First-principles data

compound & space group & case & method & result \\
\hline
In2W3O12 & P213 & - & PBEsol & E$_{f}$ -2.00 eV/atom \\
Au$_{6}$Cu$_{18}$TeTl & Cmcm & - & r2SCAN & atomic volume 14.4 A^3/atom \\
As$_{5}$In$_{7}$Te$_{3}$ & R3m & start: r²SCAN & G0W0 from r²SCAN & smallest direct energy gap from single-shot GW with r²SCAN orbitals and eigenvalues 0.90 eV; E$_{g}$,dir − E$_{g}$ (G0W0 on r2SCAN) 0.06 eV \\
D019 Co$_{3}$Pt & - & (0001)-oriented surface & r2SCAN & workfunction 4.91 eV \\